First-principles data

Q: What does LAK ΔSCF on r²SCAN geometries give for a Ga atom (neighbours O at 1.87, 1.90 and 2.00 Å; H at 1.58 Å; nearest metal In at 3.05 Å; 1.58 Å from the defect) at an O vacancy holding one H (charge +1; as H on metal; the missing O was bonded to 1 In and 2 Ga; nearest metals Ga at 1.8 Å, In at 2.3 Å, Ga at 2.7 Å, In at 3.6 Å and In at 3.6 Å) in a-InGaZnO (In:Ga:Zn = 4:1:1) (remark: not checked against measurements; a learned potential made the glass; without the cell's charged background, about 0.2 eV higher per unit of positive charge)?
A: The E_B(Ga 2p) − ⟨E_B(Ga 2p, defect-free film)⟩ is 0.01 eV.

Task: estimate the HSE06 result for Ge on Si's site next to N on O's site in α-quartz SiO2 [P3221] (charge +1, spin 1, about C1 symmetry, nucleus: O with 1 Si at 1.63 Å and 1 Ge at 1.71 Å, 2.7 Å from the atom with the most spin).
Answer: isotropic ¹⁷O HFCC -8.07 MHz, ¹⁷O axial hyperfine parameter b with A∥ = a + 2b -2.87 MHz, e²qQ/h for ¹⁷O -6.75 MHz, η 0.38, spin density integrated over the atom's Voronoi cell 0.032 electrons and s-orbital spin population in the atom's PAW sphere 0.002 electrons

Task: estimate the r2SCAN result for an O vacancy holding one H in amorphous InGaZnO4 (charge +1, with H bonded to Ga at 1.79 Å, Zn at 1.88 Å, and 2.63 Å from the nearest O) (remark: a learned potential made the glass; this method's wavenumbers just missed their lab check).
Answer: highest harmonic vibrational frequency of H 1171 cm⁻¹ and q_Bader(H) -0.51 e

Task: estimate the r²SCAN+rVV10 result for tetragonal-phase (P4mm) BaTiO₃(001) with NiO₂-terminated LaNiO₃(001) top and bottom contacts shorted together (17 cation planes thick, ending in BaO, cubic perovskite LaNiO3 strained to fit the film, abrupt single-domain model, planes counted from the interface that the polarization points away from) (remark: not checked against measurements).
Answer: out-of-plane polar shift between the cation and anion sublattices at cation layer 7 0.07 Å, out-of-plane polar shift between the cation and anion sublattices at cation layer 8 0.09 Å, out-of-plane polar shift between the cation and anion sublattices at cation layer 9 0.07 Å, out-of-plane polar shift between the cation and anion sublattices at cation layer 10 0.09 Å, out-of-plane polar shift between the cation and anion sublattices at cation layer 11 0.07 Å and out-of-plane polar shift between the cation and anion sublattices at cation layer 12 0.09 Å

Task: estimate the RPBE//rev-vdW-DF2 result for SiH₃ on Mo(111) (slab area 1.2 × 10⁻¹⁴ cm² per cell) (remark: a forced packing, past saturation).
Answer: average formation energy per adsorbate at a coverage of 6.7 nm⁻², relative to gas-phase SiH₄ and H₂ -1.88 eV

Task: estimate the harmonic transition-state theory on optB88-vdW//rev-vdW-DF2 result for the reaction Mo(N(CH3)2)(NH3)* → Mo(N(CH3)2)* + NH3* on Mo/N-terminated β-Mo2N(001) (remark: the same calculation in rev-vdW-DF2 missed its lab check on barriers).
Answer: log10 of the rate constant of the forward reaction in s⁻¹ at 200 °C 5.7, log10 of the rate constant of the forward reaction in s⁻¹ at 300 °C 7.0 and log10 of the rate constant of the forward reaction in s⁻¹ at 400 °C 7.8

Q: What does r²SCAN+rVV10 give for TiI₄ on the bare p(2×2)-reconstructed Si(100) surface with buckled dimers (coverage 0.85 × 10¹⁴ cm⁻², molecular state) (remark: at best metastable, as a reacted form is lower in r2SCAN+rVV10)?
A: The shortest I-Si bond length between adsorbate and surface is 2.61 Å, the shortest Ti-Si bond length between adsorbate and surface is 2.54 Å and the largest I-Ti bond length change, adsorbed minus free molecule is 0.408 Å.

Q: What does r²SCAN+rVV10 give for the reaction O-[C4H12NSi]* + Hf(NMe2)4 → O-Hf(NMe2)3* + [C4H12NSi]NMe2 (Hf(NMe2)4 = tetrakis(dimethylamido)hafnium) at a full inhibitor layer of bis(dimethylamino)dimethylsilane (bound by SiMe2(NMe2)2 + H* → SiC4H12N* + C2H7N; 1.7 per nm²), less one molecule per cell, on a-HfO₂ with a surface OH coverage of 6.7 per nm² (1.19 nm² of surface per supercell) (remark: not checked against measurements; one patch of a glass that a learned potential made; other bonds change too; the separated products may be too high)?
A: The ΔE_rxn (separated reactants → separated products) is -0.28 eV.

Q: What does transition-state theory on rev-vdW-DF2//r²SCAN+rVV10 give for the reaction O-H* + MoCl5 → O-MoCl4* + HCl at a full inhibitor layer of methanesulfonic acid (bound by MeSO3H + OH* → CH3SO3* + H2O; 3.6 per nm²) on a-Al₂O₃ with a surface OH coverage of 7.2 per nm² (surface cell area 1.11 nm², p = 10 Pa) (remark: not checked against measurements; a surface atom is drawn up, over an unknown barrier; an unconfirmed saddle; one patch of a glass that a learned potential made; other bonds change too; the slab has a lower form; with estimated vibrations)?
A: The log10 of the site-normalized net reaction rate in s⁻¹ at 250 °C, with competing channels neglected is -12.0, the log10 of the site-normalized net reaction rate in s⁻¹ at 400 °C, with competing channels neglected is -9.9 and the log10 of the site-normalized net reaction rate in s⁻¹ at 550 °C, with competing channels neglected is -8.5.

Task: estimate the ωB97M-V//ωB97X-D3(BJ) result for the gas-phase dissociative ionization e⁻ + Sn(tBu)(NMe2)3 → Sn(tBu)(NMe2)2 + NMe2⁺ + 2 e⁻ (remark: not checked against measurements; a ground state's spin is unsure; the ion is taken intact, though it has a lower isomer).
Answer: minimum energy thermochemically required for the reaction at 0 K 11.31 eV

Task: estimate the r²SCAN+rVV10//rev-vdW-DF2 result for the reaction RhH(PF3)2* → Rh(PF3)2* + H* on Al/Rh-terminated RhAl(110) (remark: this method puts whole depositions too far uphill).
Answer: reaction energy relative to isolated adsorbed species, without coadsorbate interactions -0.26 eV

Q: What does ωB97M-V with measured sublimation enthalpies and rev-vdW-DF2's formation energy of the solid give for the reaction 5 Ta(CH3)3Cl2(g) + 32 SiHCl3(g) → Ta5Si3(s) + 15 SiCl3CH3(g) + 14 SiCl4(g) + 27/2 H2(g) + 5 HCl(g) (remark: this method missed its lab check)?
A: The enthalpy of reaction at 298 K is -15.10 eV.

Q: What does ωB97M-V/SMD//B3LYP-D4 with 12 explicit outer waters give for the aqueous equilibrium [Cd(H2O)7]²⁺ + SO4²⁻ ⇌ [Cd(SO4)(H2O)5] + 2 H2O (ligand, in any protonation state: sulfate) (remark: this method missed its lab check; the method's mean absolute error on like measurements is 1.8 log units)?
A: The log10 of the complex formation constant at 25 °C is 3.7 and the standard Gibbs free energy of reaction at 25 °C is -21.2 kJ/mol.

Q: What does DD-r²SCAN give for a F atom occupying an O lattice site complexed with a missing N atom (F_O–v_N) in orthorhombic Si₂N₂O (disilicon dinitride oxide) [#36] (global-minimum configuration found for each charge state) (remark: not checked against measurements)?
A: The trace of the relaxation volume tensor for q = -2, E_F at the VBM is 0.5 Å^3, the relaxation volume in charge state -2 with the Fermi level at the conduction band minimum is -19.8 Å^3, the strain derivative of the defect formation energy, dE_f/dε, for biaxial tension in the (001) plane, q = -2, E_F at the VBM is -129 meV/% and the formation energy change per unit tensile strain under [100] uniaxial stress, q = -2, E_F at the valence band maximum is -40 meV/%.

Q: What does r²SCAN+rVV10 on rescaled PBEsol geometries give for the (401) facet of cubic Al (aluminum) [#225] (stepped surface with (100) terraces, unreconstructed) (remark: not checked against measurements)?
A: The workfunction is 4.35 eV.
Measurements on Al (α-Al, fcc, Fm-3m) find a work function of 4.28 eV.

Q: What does HSE06 give for the C3≡Si• center with its central Si replaced by Sb near the polar-face 4H-SiC/SiO₂ interface (0.8 Å deep in 4H-SiC, interface 1, Si-face (0001) 4H-SiC/SiO₂) (remark: one site in one model)?
A: The net spin magnetic moment in charge state +1 is 1 Bohr magnetons, the closest-neighbor bond length of the Sb atom, to C, charge state +1 is 2.093 Å, the IAO charge of the Sb atom, charge state +1 is 1.20 e and the Hirshfeld spin on the main spin-bearing atom, Sb, q = +1 is 0.46 Bohr magnetons.

Task: estimate the rev-vdW-DF2//r²SCAN+rVV10 result for the etch step HCl(g) → Cl (on 1 Ti) + H (on 1 O) (HCl splitting its H-Cl bond, starting over Ti and O) on hydroxylated anatase TiO₂(001) with 4.7 terminal OH/nm² (periodic surface cell, 1.28 nm² in area) (remark: not checked against measurements).
Answer: initial-state adsorption energy E_ads (negative values indicate binding) -0.23 eV and reaction energy with the separated reactants as the zero of energy -0.30 eV

Q: What does rev-vdW-DF2 give for NHN(ads) → N₂(ads) + H(ads) on the Ir(111) surface (remark: not checked against measurements)?
A: The reaction energy relative to isolated adsorbed species, without coadsorbate interactions is -0.97 eV.

Q: What does r2SCAN give for Pt2Si [I4/mmm] (in tension along [110], other stresses relaxed)?
A: The minimum Pt–Pt distance at maximum stress among atoms that are neighbors in the unstrained crystal is 2.79 Å, the d_max(Pt–Pt) at peak stress over the neighbour pairs of the undeformed lattice is 2.94 Å, the smallest platinum–silicon separation at maximum stress between atoms that were neighbours at zero strain is 2.48 Å and the d_max(Pt–Si) at peak stress over pairs that are neighbors at zero strain is 2.48 Å.

Task: estimate the r²SCAN+rVV10 result for GeCl₄/CoSi₂(111), clean surface, Si-Co-Si trilayer termination (coverage 0.91 × 10¹⁴ cm⁻², molecular state) (remark: at best metastable, as a reacted form is lower in r2SCAN+rVV10).
Answer: surface deformation energy 0.00 eV, E_def(adsorbate) 0.00 eV, interaction energy of adsorbate and substrate frozen in their adsorbed geometries -0.43 eV, adsorption energy contribution from nonlocal vdW correlation -0.33 eV, zero-point energy change upon adsorption (ΔZPE) 0.01 eV and highest-frequency harmonic mode of the adsorbate 450 cm⁻¹

Q: What does r2SCAN give for a free-standing [100] nanowire (d = 0.81 nm) of tetragonal NbAs (niobium arsenide) [#109] (10 atoms per unit cell, composition Nb₅As₅)?
A: The bond deficit of the ideal cut normalised to the bulk bond count (r_cut = 3.16 Å) is 27 % and the share of atoms with fewer nearest neighbours than in the bulk (ideal cut) is 80 %.

Q: What does rev-vdW-DF2 on r²SCAN+rVV10 geometries give for one He atom in a-SiC:H with 42 at.% H (modeled as Si₄₀C₄₄H₆₀) (remark: not checked against measurements; the glass is a bond-switching model)?
A: The solution energy at the most stable site (relative to the free gas, negative if bound, median of 5 cells) is -0.02 eV.

Q: What does LAK on r²SCAN geometries give for an In atom (bonded to 6 O; 2.53 Å from the defect) at interstitial H (charge +1; as a hydroxyl; nearest metals Ga at 2.4 Å, Ga at 2.5 Å, In at 2.5 Å, In at 2.6 Å and Ga at 3.1 Å) in amorphous indium-gallium oxide (1:1 In:Ga) (remark: such values missed their lab check, which had only other elements; a learned potential made the glass)?
A: The ¹¹⁵In nuclear quadrupole coupling constant (C_Q) is -105 MHz.

Q: What does HSE06 on r²SCAN geometries give for an O atom (neighbours Ga at 1.87 Å (which has 3 O), Ga at 1.93 Å (5 O), Zn at 2.10 Å (4 O), Zn at 2.21 Å (5 O); 2.3 Å from the defect) at an O vacancy (charge +1; the missing O was bonded to 1 Ga and 2 Zn; nearest metals Ga at 1.8 Å, Zn at 2.1 Å, Zn at 2.2 Å, Ga at 2.9 Å and Ga at 3.3 Å) in amorphous gallium-zinc oxide (1:1 Ga:Zn) (remark: not checked against measurements; a learned potential made the glass; this form is never the stable one in HSE06)?
A: The oxygen-17 isotropic hyperfine coupling (HFC) is -79.0 MHz, the principal value of A(¹⁷O) with the smallest magnitude is -60.0 MHz, the oxygen-17 principal hyperfine parameter A of intermediate magnitude is -61.0 MHz and the oxygen-17 principal hyperfine parameter A of largest magnitude is -115 MHz.